r2SCAN on HSE06 geometries predicts that a fluorine atom occupying an oxygen lattice site in alpha-quartz GeO2 (charge 0, spin 1/2, about C1 symmetry, nucleus: O with 2 Ge at 1.74 to 1.77 Å, 1.77 Å from the atom with the most spin) (remark: this charge is never the stable one; in a test radical the isotropic part was over 25% off the all-electron value) has an isotropic ¹⁷O hyperfine coupling a of -87.8 MHz and an axial ¹⁷O hyperfine coupling b (A∥ = a + 2b) of -20.7 MHz.

r2SCAN on HSE06 geometries gives a carbon atom occupying a silicon lattice site neighboring the oxygen self-interstitial in alpha-quartz SiO2 in P3_221, trigonal (charge +1, spin 1/2, about C1 symmetry, nucleus: O with 1 O at 1.33 Å, part of the defect and with the most spin) (remark: in a test radical the isotropic part was over 25% off the all-electron value) an isotropic ¹⁷O hyperfine coupling a of -85.8 MHz and an axial ¹⁷O hyperfine coupling b (A∥ = a + 2b) of -121 MHz.

HSE06 hybrid DFT gives Mn on Hf's site in monoclinic HfO2 in P21/c (charge +1, spin 2, about C1 symmetry, nucleus: O with 1 Mn at 1.84 Å and 2 Hf at 2.09 to 2.15 Å, 1.84 Å from the atom with the most spin) (remark: the ground state is unsure) an isotropic ¹⁷O hyperfine coupling a of 0.87 MHz, an axial ¹⁷O hyperfine coupling b (A∥ = a + 2b) of 3.71 MHz, a quadrupole coupling eQVzz/h of ¹⁷O of -5.02 MHz, a field-gradient asymmetry η of 0.31, a net spin on the atom (in its Voronoi cell) of 0.016 electrons and a net s spin on the atom (in its PAW sphere) of -0.001 electrons.

r2SCAN on HSE06 geometries predicts that a phosphorus atom occupying an aluminum lattice site in corundum (Al2O3) (charge +1, spin 1/2, about C3 symmetry, nucleus: O with 1 P at 1.64 Å and 3 Al at 1.94 to 2.16 Å, 1.64 Å from the atom with the most spin, mean of 3 alike) (remark: this charge is never the stable one; in a test radical the isotropic part was over 25% off the all-electron value) has an isotropic ¹⁷O hyperfine coupling a of -54.0 MHz and an axial ¹⁷O hyperfine coupling b (A∥ = a + 2b) of -9.41 MHz.